{"compound": "MgZrNi2", "space_group": "Fm-3m", "method": "SevenNet-0 (machine-learned potential)", "E_form [eV atom⁻¹]": -0.35}
{"compound": "4H-Ag", "space_group": "P63/mmc", "system": "Ca_Ag (site 2 of 2), 1 in 36", "method": "BLYP", "remark": "doubtful: it includes the strain energy of another functional's geometry", "substitution energy [eV]": -1.16}
{"compound": "RbKAg2Te2", "space_group": "P-3m1", "system": "(11-20) face, 7.1 Å film", "method": "HSE12s", "E_vac − E_CBM [eV]": 2.72}
{"compound": "Nb2MoVS8", "space_group": "Pmm2", "method": "r²SCAN+D3(BJ)", "lattice parameter a [Å]": 3.266, "unit-cell edge length b [Å]": 12.13, "c-axis length [Å]": 5.649}
{"compound": "AlGeTe3", "system": "neutral Ge vacancy in a sheet, 40-atom cell", "method": "r2SCAN meta-GGA", "separation of the outermost nuclei along the surface normal [Å]": 3.641, "average displacement of first-nearest-neighbor atoms away from the defect site [Å]": -0.466, "maximum host-atom displacement [Å]": 1.163}
{"compound": "Co3Ni", "space_group": "Pmmn", "system": "(100) face, 4.0 Å film", "method": "r2SCAN meta-GGA", "electron work function [eV]": 5.01}
{"compound": "La5As4Bi", "space_group": "R-3m", "system": "(11-20) surface, 4.4 Å film", "method": "PET-OMat-S (machine-learned potential)", "surface energy σ [J/m2]": 0.80}
{"compound": "TiSnS3Se", "space_group": "Imm2", "system": "(110) face, 15.1 Å film", "method": "optB88-vdW", "remark": "doubtful: it includes the strain energy of another functional's geometry", "surface energy σ [J/m2]": 0.37}
{"compound": "Hf3TiN4", "space_group": "P4/mmm", "system": "neutral Ti-on-Hf antisite (site 2 of 2), 32-atom cell, from the pure elements", "method": "r²SCAN+SOC", "defect formation enthalpy ΔHf [eV]": -0.04}
{"compound": "HfIrNi2Ge2", "space_group": "P4mm", "method": "r²SCAN+rVV10", "DOS within ~0.4 eV of EF [states/eV per atom]": 0.699}
{"compound": "Pb2CdSnTe4", "space_group": "R3m", "system": "(11-20) face, 11.2 Å film", "method": "MS1", "VBM depth below vacuum [eV]": 4.78}
{"compound": "Mo3S5Te", "system": "atomically thin sheet", "method": "GGA-PBEsol", "remark": "doubtful", "VBM depth below vacuum [eV]": 5.33}
{"compound": "Y4AsTe3", "space_group": "Cmmm", "system": "Ni_As, 1 in 4", "method": "HSE06 hybrid DFT", "DOS within ~0.4 eV of EF [states/eV per atom]": 0.366}
{"compound": "Li2HgHF6", "space_group": "C2/m", "system": "neutral Li_i, 30-atom cell, from the pure elements", "method": "GGA-PBEsol", "defect formation enthalpy ΔHf [eV]": -4.65}
{"compound": "hcp Y", "space_group": "P63/mmc", "system": "Zr_Y, 1 in 36", "method": "HSE06 hybrid DFT", "substitution energy [eV]": 0.42}
{"compound": "Ge3Te4", "space_group": "R-3m", "method": "BEEF-vdW", "E_form [eV atom⁻¹]": -0.03}